DFT results

Task: estimate the TASK result for ordered Ga₀.₅Al₀.₅N [#26] (-1% (001) biaxial strain).
Answer: calculated smallest direct gap 4.455 eV